CaO8Pt3Zn (space group R3m)
functional: DFT (PBE)
formation enthalpy: -1.06 eV/atom

BiCd2 (space group Fmmm)
functional: DFT (r2SCAN)
remark: doubtful: it includes the strain energy of another functional's geometry
formation enthalpy: 0.13 eV/atom

AuBiSnTe4, atomically thin sheet
functional: MACE-MPA-0 (machine-learned potential)
formation enthalpy: -0.16 eV/atom

Al2CoCu (space group P4/mmm)
functional: DFT (PBE)
formation enthalpy: -0.41 eV/atom

ordered Ta0.5Nb0.5C (space group P4/mmm)
functional: DFT (r2SCAN)
remark: doubtful: it includes the strain energy of another functional's geometry
formation enthalpy: -0.71 eV/atom

PtS4Ti (space group P2/m)
functional: PBE+D3(BJ)
formation enthalpy: -0.86 eV/atom

ordered In0.5Ga0.5Sb0.5As0.5 (space group R3m)
functional: DFT (PBE)
formation enthalpy: -0.18 eV/atom

C2SiZr (space group P3m1)
functional: DFT (PBEsol)
formation enthalpy: -0.04 eV/atom

CGePbSi (space group R3m)
functional: SevenNet-l3i5 (machine-learned potential)
formation enthalpy: 0.29 eV/atom

Fe4N (tetrairon mononitride) (space group Pm-3m)
functional: SevenNet-l3i5 (machine-learned potential)
formation enthalpy: -0.06 eV/atom
measured: formation enthalpy = -2.6 kcal/mol (298 K)

Nd2Zn3Tl3 (space group Pmmm)
functional: PET-OMat-S (machine-learned potential)
formation enthalpy: -0.23 eV/atom

AsBiO6Pb2 (space group P4/mmm)
functional: DFT (PBE)
remark: doubtful: it includes the strain energy of another functional's geometry
formation enthalpy: -0.86 eV/atom

Ge2O7Ta2 (space group Fd-3m)
functional: MACE-MPA-0 (machine-learned potential)
formation enthalpy: -2.28 eV/atom

CaSi2 (calcium disilicide) (space group Fm-3m)
functional: LAK
formation enthalpy: 0.73 eV/atom
measured: CaSi2 (C12, R-3m): formation enthalpy = -151 kJ/mol (298 K)

AsGaIn2Sb2 (space group P3m1)
functional: rSCAN
remark: doubtful: it includes the strain energy of another functional's geometry
formation enthalpy: -0.23 eV/atom

CoSn8Y2 (space group P4/mmm)
functional: r2SCAN+rVV10
formation enthalpy: -0.28 eV/atom

Bi2CsLaO7 (space group P4/mmm)
functional: DFT (PBEsol)
remark: doubtful: it includes the strain energy of another functional's geometry
formation enthalpy: -1.57 eV/atom

Sc2ReO5 (space group P4/n)
functional: DFT (PBE)
remark: doubtful: it includes the strain energy of another functional's geometry
formation enthalpy: -2.65 eV/atom

HgMg5Se5Te (space group P3m1)
functional: DFT (PBEsol)
formation enthalpy: -0.97 eV/atom

ordered PdGe0.5Si0.5 (space group Pmc21)
functional: DFT (PBE)
remark: doubtful: it includes the strain energy of another functional's geometry
formation enthalpy: -0.46 eV/atom

rock-salt HfN (space group Fm-3m)
functional: PW91
formation enthalpy: -1.76 eV/atom
measured: formation enthalpy = -371 kJ/mol

Cd2SSe (space group R-3m)
functional: WC
formation enthalpy: -0.51 eV/atom

GeO3Zr (space group Amm2)
functional: MS2
remark: doubtful: it includes the strain energy of another functional's geometry
formation enthalpy: -2.46 eV/atom

PbSi2N4 (space group P21/m)
functional: RPBE
remark: doubtful: it includes the strain energy of another functional's geometry
formation enthalpy: -0.07 eV/atom

Ir2MgScY4 (space group R-3m)
functional: DFT (PBE)
formation enthalpy: -0.36 eV/atom

SrHgBr3 (space group R3c)
functional: PET-MAD-S 1.6 (machine-learned potential)
formation enthalpy: -1.58 eV/atom

AlBN2 (space group Cm)
functional: rVV10
formation enthalpy: -0.84 eV/atom

Co2MoSi2V (space group P-4m2)
functional: SevenNet-l3i5 (machine-learned potential)
formation enthalpy: -0.36 eV/atom

In4N3Sb (space group P3m1)
functional: DFT (PBE)
formation enthalpy: 0.20 eV/atom

ordered HgBeS1.5Se0.5 (space group P3m1)
functional: AM05
formation enthalpy: -0.39 eV/atom

Co2Fe3Ni (space group P4/mmm)
functional: RPBE
remark: doubtful: it includes the strain energy of another functional's geometry
formation enthalpy: -0.03 eV/atom

BiScSe2Te (space group R3m)
functional: PBE+D3(BJ)
formation enthalpy: -0.87 eV/atom